compound; symmetry; method; remark; result; measured
CsAlTiO4; F-43m; GGA-PBEsol; -; density 3.26 g/cm³; -
orthorhombic BiCdO₂Br; Cmcm; r2SCAN+rVV10; -; "density 7.61 g/cm³; energy above competing phases 44 meV/atom; cohesive energy 3.48 eV/atom"; -
rhombohedral SrPt(CN)₂; R3̄m; r²SCAN; -; formation energy -0.35 eV per atom; -
KTl2Ag3S3; P63/mmc; r2SCAN+rVV10; -; "density 6.75 g/cm³; energy above competing phases 17 meV/atom; cohesive energy 3.16 eV/atom"; -
tetragonal KClF₂; P4/mmm; r2SCAN+rVV10; -; formation energy -1.82 eV per atom; -
triclinic La₄Cu₃IrO₁₂; P1̄; r²SCAN; -; "largest atomic moment 0.77 μB; magnetisation 0.10 T; size of the spin polarisation at Fermi level 23 %"; -
orthorhombic CaTe; Cmcm; GGA-PBE; -; "density 3.95 g/cm³; cohesive energy 3.67 eV/atom"; "CaTe (B1, Fm-3m): density 4.33 g/cm³; CaTe (Fm-3m): cohesive energy 662 kJ/mol (heats of formation)"
tetragonal Zn₄Ni₃O₈; I4/mmm; r2SCAN+U; -; "largest altermagnetic splitting 0.30 eV; mean altermagnetic splitting 0.018 eV; lead of the best altermagnetic order over the best other 28.6 meV per magnetic atom"; -
rhombohedral Gd₂UHfN₄; R3m; r²SCAN; the magnetic order is undecided; net magnetic moment 0.00 μB per atom; -
cubic RbSr₂Tl; Fm3̄m; r²SCAN; -; "density 4.81 g/cm³; energy above competing phases 180 meV/atom; cohesive energy 1.73 eV/atom"; -
orthorhombic N₃S₄Br; Cmcm; r2SCAN+D4; -; formation energy 0.40 eV per atom; -
tetragonal YBeB₃; P4/mbm; r²SCAN; -; net magnetic moment 0.00 μB per atom; -